Computed values

ZrMn2Si2 [I4/mmm]
functional: DFT-PBE
max. atomic moment: 1.90 μB
volume magnetization μ0M: 0.63 T
Fermi-level spin polarization magnitude: 12 %
energy by which FM order is favored over the best competing order: 12 meV per magnetic atom